| crystal | space group | system | functional | DOS within ~0.4 eV of EF [states/eV per atom] |
|---|---|---|---|---|
| Y-Zn-Ga compound Y3Zn4Ga4 | #12 | V_{Zn}^×, 33-atom cell | r2SCAN | 0.331 |